Calculated properties

Task: estimate the HSE06 on r²SCAN geometries result for an In atom (bonded to 6 O; 3.66 Å from the defect) at interstitial H (charge -1; as H on metal; nearest metals Zn at 1.7 Å, In at 1.9 Å, Zn at 2.6 Å, Ga at 2.8 Å and Ga at 3.0 Å) in a-InGaZnO$_4$ obtained at a quenching rate of 270 K ps⁻¹ (remark: such values missed their lab check, which had only other elements; a learned potential made the glass; usually not the lowest form at this charge).
Answer: C_Q(¹¹⁵In) 176 MHz

Q: What does HSE06 on r²SCAN geometries give for an In atom (with a share of the trapped electrons; neighbours O at 2.03, 2.17 and 2.17 Å; nearest metal In at 2.67 Å; 4.28 Å from the defect) at interstitial H (charge -1; as a hydroxyl; nearest metals Zn at 2.5 Å, Ga at 2.6 Å, Zn at 2.6 Å, Zn at 2.6 Å and In at 2.7 Å) in non-crystalline In–Ga–Zn oxide with [In]:[Ga]:[Zn] = 3:1:2 (remark: such values missed their lab check, which had only other elements; a learned potential made the glass; it may ionize in a larger cell; metals trap two of the electrons, and in HSE06 such forms are almost never as stable as charge +1; includes a lasting rearrangement of the glass)?
A: The C_Q(¹¹⁵In) is 443 MHz and the η (EFG) is 0.64.

Q: What does r²SCAN give for an In atom (bonded to 6 O at 2.11 to 2.32 Å) in non-crystalline In–Ga–Zn oxide with [In]:[Ga]:[Zn] = 10:1:1 (defect-free, melt-quenched sample 1) (remark: such values missed their lab check, which had only other elements; a learned potential made the glass)?
A: The C_Q(¹¹⁵In) is 178 MHz and the η (EFG) is 0.80.

Q: What does HSE06 on r²SCAN geometries give for an In atom (bonded to 6 O; 2.68 Å from the defect) at interstitial H (charge -1; as a hydroxyl; nearest metals Ga at 2.3 Å, Zn at 2.5 Å, In at 2.7 Å, In at 2.8 Å and Zn at 2.8 Å) in non-crystalline In–Ga–Zn oxide with [In]:[Ga]:[Zn] = 2:1:1 (remark: such values missed their lab check, which had only other elements; a learned potential made the glass; it may ionize in a larger cell; metals trap two of the electrons, and in HSE06 such forms are almost never as stable as charge +1; includes a lasting rearrangement of the glass)?
A: The C_Q(¹¹⁵In) is 149 MHz.

Q: What does r²SCAN give for an In atom (bonded to 5 O; 3.33 Å from the defect) at an O vacancy holding one H (charge +1; as H on metal; the missing O was bonded to 3 In; nearest metals In at 2.0 Å, In at 2.5 Å, Zn at 2.8 Å, In at 2.9 Å and In at 3.3 Å) in amorphous In-Ga-Zn oxide (In:Ga:Zn = 4:2:3) (remark: such values missed their lab check, which had only other elements; a learned potential made the glass)?
A: The C_Q(¹¹⁵In) is 194 MHz and the η (EFG) is 0.64.

Task: estimate the LAK on r²SCAN geometries result for an In atom (bonded to 6 O at 2.05 to 2.54 Å) in amorphous-phase In$_2$O$_3$ (defect-free, melt-quenched sample 3) (remark: such values missed their lab check, which had only other elements; a learned potential made the glass).
Answer: C_Q(¹¹⁵In) 297 MHz

Q: What does r²SCAN give for an In atom (bonded to 5 O; 2.80 Å from the defect) at interstitial H (charge -1; as H on metal; nearest metals In at 1.8 Å, Ga at 2.7 Å, In at 2.8 Å, Ga at 2.9 Å and Ga at 3.1 Å) in amorphous InGaO_x (In/Ga = 1/1) (remark: such values missed their lab check, which had only other elements; a learned potential made the glass; usually not the lowest form at this charge)?
A: The C_Q(¹¹⁵In) is 260 MHz and the η (EFG) is 0.84.

Task: estimate the LAK on r²SCAN geometries result for an In atom (neighbours O at 2.11, 2.13, 2.14, 2.18, 2.22 and 2.28 Å; nearest metal In at 3.16 Å; 2.71 Å from the defect) at interstitial H (charge +1; as a hydroxyl; nearest metals In at 2.4 Å, Ga at 2.7 Å, In at 2.7 Å, In at 2.8 Å and In at 2.9 Å) in amorphous InGaO_x (In/Ga = 3/1) (remark: such values missed their lab check, which had only other elements; a learned potential made the glass).
Answer: C_Q(¹¹⁵In) 182 MHz and η (EFG) 0.70